PtRhSi (F4̄3m, cubic) by HSEsol -> calculated band-gap energy 0.0 eV